First-principles data

crystal & space group & case & functional & remark & result \\
\hline
beta-Si3N4 & P63/m & Sb on Si's site, in its lowest form at each charge & r2SCAN & not checked against measurements & lowest principal value of the elastic dipole tensor for q = -1, E$_F$ = E$_{VBM}$ (positive = expansive) 6.1 eV; P$_2$ (principal elastic dipole components ordered P$_1$ ≤ P$_2$ ≤ P$_3$, positive = expansive), q = -1, E$_F$ = E$_{VBM}$ 7.3 eV; largest principal value of the elastic dipole tensor in charge state -1 with the Fermi level at the VBM (positive for lattice expansion) 29.1 eV \\
cubic diamond (carbon) & - & Al on a lattice site adjacent to B on a lattice site, in its lowest form at each charge & r2SCAN & - & lowest principal value of the elastic dipole tensor for q = +1, E$_F$ = E$_{VBM}$ (positive = expansive) 21.4 eV; P$_2$ (principal elastic dipole components ordered P$_1$ ≤ P$_2$ ≤ P$_3$, positive = expansive), q = +1, E$_F$ = E$_{VBM}$ 31.0 eV; largest principal value of the elastic dipole tensor in charge state +1 with the Fermi level at the VBM (positive for lattice expansion) 38.6 eV \\
gallium(III) nitride & - & Ir in an interstitial position, in its lowest form at each charge & r2SCAN & not checked against measurements & lowest principal value of the elastic dipole tensor for q = +1, E$_F$ = E$_{VBM}$ (positive = expansive) 25.1 eV; P$_2$ (principal elastic dipole components ordered P$_1$ ≤ P$_2$ ≤ P$_3$, positive = expansive), q = +1, E$_F$ = E$_{VBM}$ 26.2 eV; largest principal value of the elastic dipole tensor in charge state +1 with the Fermi level at the VBM (positive for lattice expansion) 32.3 eV \\
silicon & - & Fe in an interstitial position, in its lowest form at each charge & DD-r2SCAN & - & lowest principal value of the elastic dipole tensor for q = +1, E$_F$ = E$_{VBM}$ (positive = expansive) 2.6 eV; P$_2$ (principal elastic dipole components ordered P$_1$ ≤ P$_2$ ≤ P$_3$, positive = expansive), q = +1, E$_F$ = E$_{VBM}$ 2.6 eV; largest principal value of the elastic dipole tensor in charge state +1 with the Fermi level at the VBM (positive for lattice expansion) 3.5 eV \\
4H-silicon carbide & P6$_3$mc & C-on-Si antisite defect adjacent to O in an interstitial position, in its lowest form at each charge & DD-r2SCAN & not checked against measurements & P$_{min}$ (q = 0), lowest principal value of the elastic dipole tensor P$_{ij}$ (P > 0 for expansion) -12.6 eV; P$_2$ (q = 0), elastic dipole tensor eigenvalue with P$_1$ ≤ P$_2$ ≤ P$_3$ (positive for expansion) -6.7 eV; largest eigenvalue of the defect force-dipole tensor at charge 0 (positive when the defect expands the lattice) 15.8 eV \\
wurtzite ZnO & P63mc & Si on Zn's site next to a vacancy of Zn, in the lowest form on its migration path & PBEsol & a rival form or path lies close; not checked against measurements & P$_{min}$ (q = 0), lowest principal value of the elastic dipole tensor P$_{ij}$ (P > 0 for expansion) -4.3 eV; P$_2$ (q = 0), elastic dipole tensor eigenvalue with P$_1$ ≤ P$_2$ ≤ P$_3$ (positive for expansion) -3.5 eV; largest eigenvalue of the defect force-dipole tensor at charge 0 (positive when the defect expands the lattice) -1.1 eV \\
monoclinic IGZO & P2/m & Al dopant on a Zn site adjacent to a N dopant on an O site, with its cations ordered, in its lowest form at each charge & DD-r2SCAN & the supercell may bias an open shell's anisotropy; not checked against measurements & lowest principal value of the elastic dipole tensor for q = +1, E$_F$ = E$_{VBM}$ (positive = expansive) -4.4 eV; P$_2$ (principal elastic dipole components ordered P$_1$ ≤ P$_2$ ≤ P$_3$, positive = expansive), q = +1, E$_F$ = E$_{VBM}$ -3.3 eV; largest principal value of the elastic dipole tensor in charge state +1 with the Fermi level at the VBM (positive for lattice expansion) 3.2 eV \\
monoclinic hafnium dioxide & - & H in an interstitial position adjacent to the O self-interstitial, in its lowest form at each charge & DD-r2SCAN & not checked against measurements & lowest principal value of the elastic dipole tensor for q = -1, E$_F$ = E$_{VBM}$ (positive = expansive) 3.5 eV; P$_2$ (principal elastic dipole components ordered P$_1$ ≤ P$_2$ ≤ P$_3$, positive = expansive), q = -1, E$_F$ = E$_{VBM}$ 6.3 eV; largest principal value of the elastic dipole tensor in charge state -1 with the Fermi level at the VBM (positive for lattice expansion) 11.8 eV \\
monoclinic HZO & Pc & oxygen–zirconium divacancy, an ordered alloy, in its lowest form at each charge & HSE06 & not checked against measurements & lowest principal value of the elastic dipole tensor for q = -2, E$_F$ = E$_{VBM}$ (positive = expansive) 1.4 eV; P$_2$ (principal elastic dipole components ordered P$_1$ ≤ P$_2$ ≤ P$_3$, positive = expansive), q = -2, E$_F$ = E$_{VBM}$ 7.9 eV; largest principal value of the elastic dipole tensor in charge state -2 with the Fermi level at the VBM (positive for lattice expansion) 15.2 eV \\
low quartz (silicon dioxide) & - & F dopant on an O site adjacent to F in an interstitial position, in its lowest form at each charge & r2SCAN & not checked against measurements & P$_{min}$ (q = 0), lowest principal value of the elastic dipole tensor P$_{ij}$ (P > 0 for expansion) 3.2 eV; P$_2$ (q = 0), elastic dipole tensor eigenvalue with P$_1$ ≤ P$_2$ ≤ P$_3$ (positive for expansion) 8.0 eV; largest eigenvalue of the defect force-dipole tensor at charge 0 (positive when the defect expands the lattice) 11.3 eV \\
beta-Ga2O3 & C2/m & Mg on Ga's site next to a vacancy of Ga, in the lowest form on its migration path & HSE06 & the pair may not be bound; a rival form or path lies close; not checked against measurements & lowest principal value of the elastic dipole tensor for q = -4, E$_F$ = E$_{VBM}$ (positive = expansive) 0.4 eV; P$_2$ (principal elastic dipole components ordered P$_1$ ≤ P$_2$ ≤ P$_3$, positive = expansive), q = -4, E$_F$ = E$_{VBM}$ 12.0 eV; largest principal value of the elastic dipole tensor in charge state -4 with the Fermi level at the VBM (positive for lattice expansion) 14.2 eV \\
θ-tantalum mononitride & P$\bar{6}$m2 & Ti dopant on a Ta site & RPBE & a doubtful electronic state; not checked against measurements & algebraically smallest eigenvalue of P$_{ij}$, the elastic dipole tensor (positive if the crystal expands) -4.7 eV; intermediate eigenvalue of the elastic dipole tensor (positive for lattice expansion) -2.7 eV; P$_1$ (elastic dipole principal values ordered P$_1$ ≥ P$_2$ ≥ P$_3$, positive for dilatation of the crystal) -2.7 eV \\
rutile germanium oxide & - & Ga dopant on a Ge site, in its lowest form at each charge & DD-r2SCAN & the supercell may bias an open shell's anisotropy; not checked against measurements & P$_{min}$ (q = 0), lowest principal value of the elastic dipole tensor P$_{ij}$ (P > 0 for expansion) 4.1 eV; P$_2$ (q = 0), elastic dipole tensor eigenvalue with P$_1$ ≤ P$_2$ ≤ P$_3$ (positive for expansion) 8.1 eV; largest eigenvalue of the defect force-dipole tensor at charge 0 (positive when the defect expands the lattice) 9.4 eV \\
L12 Al3Sc & Pm-3m & Mg on Al's site & RPBE & not checked against measurements & algebraically smallest eigenvalue of P$_{ij}$, the elastic dipole tensor (positive if the crystal expands) 3.1 eV; intermediate eigenvalue of the elastic dipole tensor (positive for lattice expansion) 3.3 eV; P$_1$ (elastic dipole principal values ordered P$_1$ ≥ P$_2$ ≥ P$_3$, positive for dilatation of the crystal) 3.3 eV \\
aluminum nitride & - & H in an interstitial position adjacent to H in an interstitial position, in its lowest form at each charge & DD-r2SCAN & the pair may not be bound; not checked against measurements & lowest principal value of the elastic dipole tensor for q = +2, E$_F$ = E$_{VBM}$ (positive = expansive) 3.8 eV; P$_2$ (principal elastic dipole components ordered P$_1$ ≤ P$_2$ ≤ P$_3$, positive = expansive), q = +2, E$_F$ = E$_{VBM}$ 6.9 eV; largest principal value of the elastic dipole tensor in charge state +2 with the Fermi level at the VBM (positive for lattice expansion) 23.5 eV \\
alpha-aluminium oxide & R$\bar{3}$c & F dopant on an O site adjacent to a F dopant on an O site, in its lowest form at each charge & r2SCAN & the pair may not be bound; not checked against measurements & lowest principal value of the elastic dipole tensor for q = +2, E$_F$ = E$_{VBM}$ (positive = expansive) -0.7 eV; P$_2$ (principal elastic dipole components ordered P$_1$ ≤ P$_2$ ≤ P$_3$, positive = expansive), q = +2, E$_F$ = E$_{VBM}$ 2.2 eV; largest principal value of the elastic dipole tensor in charge state +2 with the Fermi level at the VBM (positive for lattice expansion) 18.0 eV \\